Simulation summary

ZnAu<sub>2</sub>Ti (P4/mmm, No. 123), at the lattice parameters of TiAu<sub>2</sub>Al by DFT-PBEsol => lowest optical-branch frequency at the BZ center (negative for an imaginary mode) 69.08 cm^-1
Ni<sub>4</sub>Fe<sub>3</sub>W (I4/mmm, No. 139) by MS-PBEl => calculated electronic band gap 0.00 eV
6H-silicon carbide (P6<sub>3</sub>mc, No. 186), starting from the P63mc structure by DFT-PBEsol => static dielectric constant 10.6 [experiment: static permittivity 10 (6H, 300 K)]
Mo2VReS8 (Imm2), -1.2% biaxial strain in the (010) plane by r2SCAN+D3(BJ) => cell length a 3.103 Å, unit-cell edge length b 24.68 Å, unit-cell parameter c 5.384 Å, ρ 5.521 g/cm³, mean distance to the closest neighbouring atom 2.362 Å, min. Re–1NN distance 2.361 Å
Mn<sub>7</sub>Co (Fm-3m, No. 225) by TM (remark: not the ground state; doubtful) => near-Fermi-level density of states (DOS, window half-width ≈ 0.2 eV) 1.391 states/eV per atom
ordered Zr<sub>0.75</sub>Ti<sub>0.25</sub>O<sub>2</sub> (I-42m, No. 121), ε<sub>biax</sub> = +0.8% in the (001) plane by DFT-r2SCAN => cell volume per atom 11.2 Å^3/atom
BTl<sub>3</sub>Al<sub>3</sub>Sb<sub>7</sub> (R3m, No. 160) by DFT-PBEsol => formation energy 0.21 eV/atom
Ge2Si (P-62m) by MS-B86bl => near-Fermi-level density of states (DOS, window half-width ≈ 0.2 eV) 0.431 states/eV per atom
AlGa<sub>3</sub>SbAs<sub>3</sub> (P3m1, No. 156) by BEEF-vdW (remark: without LO-TO splitting) => maximum zone-center phonon frequency (no LO-TO splitting) 342 cm^-1
Hg5ZnS4TeSe (Pm) by DFT-PBEsol => calculated electronic band gap 0.00 eV
Rh<sub>3</sub>BaGe<sub>2</sub> (P6/mmm, No. 191) by DFT-PBEsol (remark: without LO-TO splitting) => maximum zone-center phonon frequency (no LO-TO splitting) 264 cm^-1
GaIn<sub>2</sub>PAs<sub>2</sub> (I-4m2, No. 119) by DFT-r2SCAN => formation energy -0.39 eV/atom